Computed values

When AlInPAs (R3m) (under an applied pressure of 1 GPa) is calculated with PBEsol, the average volume per atom is 23.7 Å^3/atom.
We ran PBEsol on YMoN3 (Pmc21) and found that its heat of formation is -0.99 eV/atom.
We ran PET-OMat-S (machine-learned potential) on MoV<sub>5</sub>N<sub>6</sub> (P-62m) and found that its C<sub>44</sub> is 217.6 GPa, its Poisson's ratio from the Hill-averaged bulk and shear moduli is 0.220, its polycrystalline longitudinal sound velocity is 9.986 km s⁻¹, its polycrystalline transverse sound velocity is 5.984 km s⁻¹ and its Debye temperature from elastic wave velocities is 952.4 K.
We ran PBEsol on stannite Cu2ZnGeSe4 (I-42m) (+1% biaxial strain in the (001) plane) (remark: without LO-TO splitting) and found that its ω<sub>max</sub>(Γ) is 256 cm-1.